DFT results

When the S–Li complex (SN–LiAl) in AlN (charge state 0, total spin 1/2, point group approx. Cs) is calculated with DD-PBE0 on HSE06 geometries, the combined contribution of all aluminum atoms to the net spin magnetisation is 0.01 electrons, the combined contribution of all lithium atoms to the net spin magnetisation is 0.03 electrons, the combined contribution of all nitrogen atoms to the net spin magnetisation is 0.92 electrons and the combined contribution of all sulfur atoms to the net spin magnetisation is 0.04 electrons.